First-principles data

zinc-blende SiGe [F-43m], Re on Si's site, an ordered alloy, charge +1, spin 1, about Td symmetry, nucleus: Re with 4 Ge at 2.46 Å, part of the defect and with the most spin / DD-PBE0 on HSE06 geometries (remark: transition-metal guests' couplings missed their lab check; the orbital term is left out, and may be large) / anisotropic ¹⁸⁷Re hyperfine constant b (A∥ = a + 2b): 0.00 MHz